DFT results

LiAuF2 (lithium gold fluoride) (space group R-3m)
functional: DFT (r2SCAN)
theoretical density: 8.42 g cm⁻³
formation energy with respect to competing phases: 22 meV atom⁻¹
energy of cohesion: 3.68 eV atom⁻¹

Cu3Si (copper silicide) (space group Pm-3m)
functional: DFT (r2SCAN)
theoretical density: 7.81 g cm⁻³
formation energy with respect to competing phases: 34 meV atom⁻¹
energy of cohesion: 4.13 eV atom⁻¹
total DOS at the Fermi energy: 0.27 per eV per atom

CsMnFeTe3 (cesium manganese iron telluride) (space group C222_1)
functional: r2SCAN+rVV10
theoretical density: 5.33 g cm⁻³
formation energy with respect to competing phases: 70 meV atom⁻¹
energy of cohesion: 3.38 eV atom⁻¹

(SCl2F)(BF4) (space group Cm)
functional: r2SCAN+D4
theoretical density: 2.28 g cm⁻³

GdNiSi (gadolinium nickel silicide) (space group P-6m2)
functional: DFT-PBE
theoretical density: 7.22 g cm⁻³
formation energy with respect to competing phases: 27 meV atom⁻¹
energy of cohesion: 5.09 eV atom⁻¹
total DOS at the Fermi energy: 0.97 per eV per atom

BaLaPS (space group P4/nmm)
functional: r2SCAN+rVV10
theoretical density: 4.70 g cm⁻³
formation energy with respect to competing phases: 51 meV atom⁻¹
energy of cohesion: 5.35 eV atom⁻¹

GaIr3Se5 (gallium iridium selenide) (space group Pmn2_1)
functional: r2SCAN+rVV10
theoretical density: 10.35 g cm⁻³
formation energy with respect to competing phases: 20 meV atom⁻¹
energy of cohesion: 4.79 eV atom⁻¹

Ni-Pt compound NiPt (space group Pnma)
functional: DFT-PBE
theoretical density: 15.62 g cm⁻³
formation energy with respect to competing phases: 58 meV atom⁻¹
energy of cohesion: 5.18 eV atom⁻¹
total DOS at the Fermi energy: 1.62 per eV per atom

Mg-Hf-Os-Rh compound Mg2Hf7Os3Rh6 (space group P-3m1)
functional: DFT-PBE
theoretical density: 13.50 g cm⁻³
total DOS at the Fermi energy: 0.49 per eV per atom

CsAgCl2 (cesium silver chloride) (space group P3_121)
functional: r2SCAN+rVV10
theoretical density: 3.75 g cm⁻³
formation energy with respect to competing phases: 61 meV atom⁻¹
energy of cohesion: 3.10 eV atom⁻¹

La2VReO6 (lanthanum vanadium rhenium oxide) (space group P2_1/c)
functional: DFT (r2SCAN)
theoretical density: 8.04 g cm⁻³
energy of cohesion: 6.59 eV atom⁻¹

PdGeTeO6 (space group P312)
functional: DFT (r2SCAN)
theoretical density: 6.50 g cm⁻³
energy of cohesion: 4.15 eV atom⁻¹

MgMn6Ga2Sn4 (space group Amm2)
functional: DFT (r2SCAN)
theoretical density: 6.96 g cm⁻³
energy of cohesion: 3.17 eV atom⁻¹
total DOS at the Fermi energy: 0.513 per eV per atom

Pd2MnSn (space group P4/mmm)
functional: DFT-PBE
theoretical density: 9.51 g cm⁻³
formation energy with respect to competing phases: 115 meV atom⁻¹
energy of cohesion: 3.91 eV atom⁻¹
total DOS at the Fermi energy: 0.48 per eV per atom

LaFeSb3 (space group Pbcm)
functional: DFT (r2SCAN)
theoretical density: 7.28 g cm⁻³
formation energy with respect to competing phases: 74 meV atom⁻¹
energy of cohesion: 3.80 eV atom⁻¹
total DOS at the Fermi energy: 0.31 per eV per atom

NaAuO2 (sodium gold oxide) (space group Cmcm)
functional: DFT (r2SCAN)
theoretical density: 7.13 g cm⁻³
formation energy with respect to competing phases: 51 meV atom⁻¹
energy of cohesion: 3.40 eV atom⁻¹